LaRuZn4 [#51] / r2SCAN / electronic DOS at the Fermi energy 0.45 per eV per atom